DFT results

| Formula | Space group | Theory | Electron mean free path at 300 K [nm] |
|---|---|---|---|
| ScO | Fm-3m | phonons alone in PBEsol, at 300 K | 2.9 |